[rev-vdW-DF2//r²SCAN+rVV10] amorphous HfO2 with 6.7 OH per nm², inhibitor layer of hexafluoroacetylacetone (enol) (bound by Hhfac + OH* → C5HO2F6* + H2O), 1.19 nm² cell (remark: r2SCAN+rVV10 missed its lab check on layers' densities and losses; one patch of a glass that a learned potential made): areal density at saturation (limit: no sites left, or further molecules bound more than 0.8 eV less strongly than the first) = 2.5 molecules per nm²
[r²SCAN+rVV10] bare Cu(111), reaction C2F3O2* + H2O → CF3COOH + OH* at a full inhibitor layer of CF3COOH (bound by CF3COOH → C2O2F3* + ½ H2; 6.1 per nm²), 1.48 nm² cell: dTS(H–O) of the bond formed in the reaction = 0.98 Å, O–H separation at the saddle point for the bond that breaks = 2.01 Å, smallest of the 3 scissile oxygen–copper bond distances at the transition state = 2.19 Å, longest oxygen–copper distance in the transition state among the 3 such bonds broken in the reaction = 2.73 Å, lower limit of the transition-state imaginary frequency = 269 cm-1, zero-point vibrational energy (ZPVE) correction to the transition-state energy vs separated reactants = 0.08 eV
[transition-state theory on optB88-vdW//r²SCAN+rVV10] bare TiN(100) slab, reaction [C4H9S]* + WCl5 → Cl* + [C4H9S]WCl4 at a full inhibitor layer of butanethiol (bound by BuSH → C4H9S* + ½ H2; 5.6 per nm²), surface cell area 1.78 nm², p = 10 Pa (remark: not checked against measurements; from a constrained structure, not a true saddle; in the adsorbed product the ligand only bridges to the surface; other bonds change too; the reference layer relaxed to a lower form; the top is only an upper limit; the top may be a constrained point on the way into the layer; with estimated vibrations): log10 of the reverse rate constant in s⁻¹ at 400 °C = 1.6
[transition-state theory on r²SCAN+rVV10] pristine Mo(110), reaction Ta(NtBu)(NMe2)3 → C10H26N4Ta* + H* (by C-H scission; Ta(NtBu)(NMe2)3 = (tert-butylimido)tris(dimethylamido)tantalum) at a full inhibitor layer of butanethiol (bound by BuSH → C4H9S* + ½ H2; 5.9 per nm²), surface cell area 1.54 nm², p = 10 Pa (remark: not checked against measurements; from a constrained structure, not a true saddle; the inhibitors move aside, over an unknown barrier; with estimated vibrations): Arrhenius Ea of the reaction from the adsorbed state at 250 °C = 6.35 eV, base-10 logarithm of the Arrhenius A factor for reaction from the adsorbed precursor state in s⁻¹ at 250 °C = 9.7, log10[k(250 °C)/s⁻¹] for the adsorbed precursor state reacting = -51.5, decadic logarithm of the reaction probability per incident molecule at 250 °C = -66.0